[GFN1-xTB (tight binding)] Co3Si in P63/mmc, No. 194, uniaxial [0001] strain of +2.4% (remark: without LO-TO splitting): highest-frequency Γ mode without LO–TO splitting = 382 1/cm